{"formula": "Pt3S2Te3Se", "case": "two-dimensional crystal", "xc": "AM05", "remark": "doubtful: it includes the strain energy of another functional's geometry", "energy of formation [eV per atom]": -0.23}
{"formula": "tetragonal Ta5Te2", "sg": "I4/mmm", "xc": "rev-vdW-DF2", "remark": "doubtful: it includes the strain energy of another functional's geometry", "energy of formation [eV per atom]": -0.14}
{"formula": "tetragonal NiMoNb2", "sg": "P4/mmm", "xc": "MS-PBEl", "remark": "doubtful: it includes the strain energy of another functional's geometry", "energy of formation [eV per atom]": -0.10}
{"formula": "tetragonal Mn2NbHf", "sg": "P4/mmm", "xc": "DFT (LDA)", "remark": "doubtful: it includes the strain energy of another functional's geometry", "energy of formation [eV per atom]": -0.18}
{"formula": "monoclinic HgZnMg6Se6Te2", "sg": "Cm", "xc": "r2SCAN+D3(BJ)", "remark": "doubtful: it includes the strain energy of another functional's geometry", "energy of formation [eV per atom]": -1.13}
{"formula": "rhombohedral GaCuSi2O6", "sg": "R3", "xc": "DFT-PBEsol", "energy of formation [eV per atom]": -2.10}
{"formula": "trigonal Cs3Cl2Br", "sg": "P-3m1", "xc": "DFT-PBEsol", "energy of formation [eV per atom]": -1.98}
{"formula": "hexagonal NbTaN2", "sg": "P-6m2", "xc": "vdW-DF-cx", "remark": "doubtful: it includes the strain energy of another functional's geometry", "energy of formation [eV per atom]": -1.59}
{"formula": "orthorhombic MoCrC", "sg": "Ima2", "xc": "DFT (LDA)", "remark": "doubtful: it includes the strain energy of another functional's geometry", "energy of formation [eV per atom]": 0.12}
{"formula": "rhombohedral CoO8Cl2", "sg": "R-3", "xc": "DFT (LDA)", "remark": "doubtful: it includes the strain energy of another functional's geometry", "energy of formation [eV per atom]": -0.33}
{"formula": "W2Se3Te", "sg": "Pm", "xc": "SevenNet-l3i5 (machine-learned potential)", "remark": "doubtful: it includes the strain energy of another functional's geometry", "energy of formation [eV per atom]": -0.38}
{"formula": "orthorhombic Zn3Hg2S5", "sg": "Imm2", "xc": "DFT-PBEsol", "energy of formation [eV per atom]": -0.56}
{"formula": "chalcopyrite GaInAs2", "xc": "DFT-PBEsol", "energy of formation [eV per atom]": -0.25}
{"formula": "trigonal Fe3Co2Mn", "sg": "P-3m1", "xc": "DFT (LDA)", "energy of formation [eV per atom]": 0.10}
{"formula": "triclinic Cu5Pt4Ge", "sg": "P-1", "xc": "N12", "remark": "doubtful: it includes the strain energy of another functional's geometry", "energy of formation [eV per atom]": -0.28}
{"formula": "Ir2Pd3", "sg": "R-3m", "xc": "DFT-HSE06", "remark": "doubtful: it includes the strain energy of another functional's geometry", "energy of formation [eV per atom]": 0.03}
{"formula": "orthorhombic Ru6NbTi5", "sg": "Immm", "xc": "r2SCAN-L", "remark": "doubtful: it includes the strain energy of another functional's geometry", "energy of formation [eV per atom]": -0.69}
{"formula": "orthorhombic Fe4TiZr3H4", "sg": "Fmm2", "xc": "DFT-r2SCAN", "remark": "doubtful", "energy of formation [eV per atom]": -0.22}
{"formula": "kotulskite (PdTe)", "sg": "P63/mmc", "xc": "DFT-PBEsol", "energy of formation [eV per atom]": -0.34, "measured": "formation enthalpy -0.195 eV/atom (kotulskite, 298.15 K)"}
{"formula": "tetragonal IrSc2O6", "sg": "P4_2/mnm", "xc": "MACE-MPA-0 (machine-learned potential)", "energy of formation [eV per atom]": -2.36}
{"formula": "monoclinic Ga3In3P2As4", "sg": "Pm", "xc": "DFT (LDA)", "remark": "doubtful: it includes the strain energy of another functional's geometry", "energy of formation [eV per atom]": -0.25}
{"formula": "orthorhombic AuSrP", "sg": "Pmmm", "xc": "MS-PBEl", "remark": "doubtful: it includes the strain energy of another functional's geometry", "energy of formation [eV per atom]": -0.85}
{"formula": "tetragonal MgBa2F6", "sg": "I4/mmm", "xc": "WC", "remark": "doubtful: it includes the strain energy of another functional's geometry", "energy of formation [eV per atom]": -3.89}
{"formula": "monoclinic TcRb2Cl2I4", "sg": "C2/m", "xc": "DFT-r2SCAN", "energy of formation [eV per atom]": -1.12}
{"formula": "monoclinic Mo3W2Nb2", "sg": "C2/m", "xc": "PET-MAD-S 1.6 (machine-learned potential)", "energy of formation [eV per atom]": -0.05}
{"formula": "orthorhombic ZnSc3N", "sg": "Cmcm", "xc": "DFT-HSE06", "remark": "doubtful: it includes the strain energy of another functional's geometry", "energy of formation [eV per atom]": -0.97}
{"formula": "SrAgO2", "sg": "C2/m", "xc": "DFT-r2SCAN", "energy of formation [eV per atom]": -1.65}
{"formula": "monoclinic SnGe8C", "sg": "Cm", "xc": "r2SCAN+SOC", "remark": "doubtful: it includes the strain energy of another functional's geometry", "energy of formation [eV per atom]": 0.25}
{"formula": "tetragonal NiCo2Pt12", "sg": "I4/m", "xc": "DFT-r2SCAN", "energy of formation [eV per atom]": -0.08}
{"formula": "SnWMoS6", "sg": "Cm", "xc": "r2SCAN+rVV10", "remark": "doubtful: it includes the strain energy of another functional's geometry", "energy of formation [eV per atom]": -0.64}
{"formula": "orthorhombic Ag8Sc2CaSr3Ge6", "sg": "Fmm2", "xc": "DFT-r2SCAN", "energy of formation [eV per atom]": -0.35}
{"formula": "monoclinic Zn2Ge2SbP3", "sg": "C2", "xc": "DFT-PBEsol", "energy of formation [eV per atom]": -0.12}